Calculated properties

Al<sub>2</sub>BiP (I-42d), T = 600 K by r2SCAN+rVV10 → wavenumber below which vibrational modes carry 50% of the heat current 32 cm-1, wavenumber below which vibrational modes carry 90% of the heat current 67 cm-1